formula, space group, case, method, remark, result
amorphous In-Ga-Zn oxide (In:Ga:Zn = 3:2:1), -, "O atom (bonded to 3 In and 1 Zn; 3.07 Å from the defect) at an O vacancy (charge 0; the missing O was bonded to 2 In and 1 Ga; nearest metals In at 1.5 Å, In at 1.8 Å, Ga at 2.2 Å, In at 3.6 Å and Ga at 3.7 Å)", LAK on r2SCAN geometries, such values missed their lab check; a learned potential made the glass; the structure isn't a minimum in HSE06, quadrupole coupling C_Q of ¹⁷O -3.08 MHz
Ga2O3 in the amorphous state, -, "Ga atom (neighbours O at 1.84, 1.89, 1.91, 1.94 and 2.12 Å; nearest metal Ga at 2.84 Å; 1.95 Å from the defect) at an O vacancy (charge +2; the missing O was bonded to 3 Ga; nearest metals Ga at 1.9 Å, Ga at 1.9 Å, Ga at 2.0 Å, Ga at 3.1 Å and Ga at 3.2 Å)", HSE06 on r2SCAN geometries, such values missed their lab check; a learned potential made the glass, quadrupole coupling C_Q of ⁷¹Ga -17.1 MHz; field-gradient asymmetry η 0.79
"In-Ga-Zn oxide (amorphous, 1:1:2 metal atomic ratio)", -, "O atom (bonded to 1 In, 1 Ga and 2 Zn; 2.84 Å from the defect) at an O vacancy with one H 2.1 Å away (charge -1; as H on metal; the missing O was bonded to 2 Ga and 1 Zn; the metals nearest to the vacant site are Ga at 1.4 Å, Ga at 1.4 Å, Zn at 2.1 Å, In at 3.1 Å and Zn at 3.1 Å)", LAK on r2SCAN geometries, "such values missed their lab check; a learned potential made the glass; metals trap two of the electrons, and in HSE06 such forms are almost never as stable as charge +1", quadrupole coupling C_Q of ¹⁷O -2.97 MHz
H12Si108 model of a-Si:H with 10% H, -, "reaction Si-H + HBr → Si-Br + H2 of one molecule with one Si-H bond, at one 1.5 Å bond picked as typical, with the attacked Si bonded to H at 1.50, Si at 2.33, Si at 2.35 and Si at 2.48 Å, and the leaving H to 1 Si, at the transition state", r2SCAN+rVV10, a learned potential made the glass, imaginary wavenumber with the rest of the glass held still 146 cm-1; distance from the attacked Si to the leaving H 1.74 Å; distance from the attacked Si to the molecule's Br 3.00 Å; distance from the molecule's Br to the transferred H 1.94 Å; distance from the leaving H to the transferred H 0.87 Å
dissociation of adsorbed SiH3CH3 into adsorbed CH3 and SiH3 on Si-terminated CoSi2(111) with 5.4 preadsorbed Co atoms per nm², -, periodic surface cell of 1.12 square nanometres, optB88-vdW//rev-vdW-DF2, "the same calculation in rev-vdW-DF2 missed its lab check on clean surfaces' barriers; the program warned about an electronic state; only an estimate, as no saddle converged", reverse activation barrier from the separately adsorbed products 1.13 eV
a-InGaZnO4 with interstitial F, -, "site where it relaxes to a fluoride ion in the -1 charge state, F coordinated to Ga (1.94 Å) and Zn (2.00 Å), Fermi level at the CBM, relative to ½F2", HSE06 (relaxed in HSE06), a learned potential made the glass; not checked against measurements; one site in one model; includes a lasting rearrangement of the glass, formation energy (charge -1) -3.20 eV
SeZn, -, "phosphorus substituting for selenium (PSe), M_tot = 1 μ_B at q = 0, M_tot = 0 μ_B at q = -1", HISS, "such barriers missed their lab check, and real ones can be far lower", classical capture barrier from the configuration-coordinate curves (electron capture at charge 0) 0.76 eV
adsorbate-free Ge(100) with buckled Ge-Ge dimers in a p(2×2) arrangement, -, "Ga atom (bonded to 3 C, and to Ge of the surface) of intact adsorbed GaEt3, surface coverage 0.78 nm⁻²", r2SCAN ΔSCF on r2SCAN+rVV10 geometries, "not checked against measurements; at best metastable, as a reacted form is lower", core-level Ga 2p3/2 binding-energy shift (relative to Ga bonded to 3 C in gaseous GaEt3) -2.28 eV; initial-state part of the Ga 2p3/2 shift (relative to Ga bonded to 3 C in gaseous GaEt3) 0.05 eV; final-state (screening) part of the Ga 2p3/2 shift (relative to Ga bonded to 3 C in gaseous GaEt3) -2.33 eV
amorphous In-Ga oxide (In:Ga = 1:5), -, "O atom (neighbours Ga at 1.82 Å (which has 4 O), Ga at 1.90 Å (4 O), In at 2.14 Å (5 O)), defect-free, quenched sample 8, 1 eV broadening, energy scale calibrated to ZnO's measured peak", LAK with a full core hole on r2SCAN geometries, not checked against measurements; a learned potential made the glass, peak cross-section of the O K-edge absorption (1st of 4 peaks) 0.94 Mb; peak cross-section of the O K-edge absorption (2nd of 4 peaks) 1.19 Mb; peak cross-section of the O K-edge absorption (3rd of 4 peaks) 0.57 Mb; peak cross-section of the O K-edge absorption (4th of 4 peaks) 0.36 Mb
Se2W, -, "lattice W atom given an initial recoil energy, 2H stacking, 6 Se nearest neighbours, 0 K, 150-atom cell with r2SCAN+rVV10 lattice parameters, initial velocity roughly 3° from [10-10], at 65° to a bond, line of flight passing 1.5 Å from the W atom 2.9 Å ahead, individual trajectory for a 29.7 eV recoil", RPBE on r2SCAN geometries, not checked against measurements, potential energy over the perfect crystal's (at the trajectory's highest frame) 24.22 eV
HfZrO4, Pc, "Ga on Hf's site next to Sc on Hf's site, polar orthorhombic phase, Hf and Zr in alternate (001) planes, charge -1, spin 1/2, about C1 symmetry, nucleus: Hf with 7 O at 2.03 to 2.26 Å, 3.75 Å from the atom with the most spin", PBEsol on HSE06 geometries, this charge is never the stable one, net spin on the atom (in its Voronoi cell) -0.001 electrons
amorphous Si3N4 with 4.3 NH2 and 4.3 NH per nm², -, "band of the antisymmetric deformation of CH3 bonded to Si (6 modes per cell) at the reacting site after the step N-H* + SiMe3(NMe2) → N-SiMe3* + HNMe2, 1.2 nm² cell", DFT (PBEsol), "not checked against measurements; one small patch, and a learned potential made the glass; the product may have lower forms; rough, from few k-points", "infrared intensity (per cell, summed over both in-plane directions) 17 km/mol"
amorphous In-Ga-Zn oxide (In:Ga:Zn = 10:1:1), -, "O atom (bonded to 3 In; 3.53 Å from the defect) at an O vacancy with one H 2.7 Å away (charge -1; as H on metal; the missing O was bonded to 3 In; the metals nearest to the vacant site are Ga at 1.6 Å, In at 2.1 Å, In at 2.1 Å, In at 2.2 Å and In at 3.9 Å)", r2SCAN meta-GGA, "such values missed their lab check; a learned potential made the glass; it may ionize in a larger cell; metals trap two of the electrons, and in HSE06 such forms are almost never as stable as charge +1", quadrupole coupling C_Q of ¹⁷O -4.46 MHz; field-gradient asymmetry η 0.88
bare Pt(111), -, "ordered monolayer of the carboxylic acid C13H26O2 (R-COOH → RCOO* + ½ H2, R = dodecyl), 4.28 molecules per nm², 2 per cell", optB88-vdW on rev-vdW-DF2 geometries, not checked against measurements; noisy by about 0.05 eV, work function of the uncoated surface 6.00 eV
the reaction AlHF2* → AlF2* + H* on Al-terminated Ni2Al3(10-11), -, -, r2SCAN+rVV10//rev-vdW-DF2, this method puts whole depositions too far uphill, reaction energy (each species adsorbed separately) 0.36 eV
interstitial hydrogen near the interface between HfSiO4 and Si(001), -, "0.6 Å into the Si from interface 1, the upper (001) face of Si against HfSiO4, bonded to 1 O at charge +1, bonded to 2 Hf at charge -1", HSE06 hybrid DFT, one site in one model; its depth differs with its charge, "net spin moment (charge state +1) 0.00 μB; length of the H atom's shortest bond, to O (charge state +1) 0.969 Å; intrinsic atomic orbital (IAO) charge of the H atom (charge state +1) 0.41 e"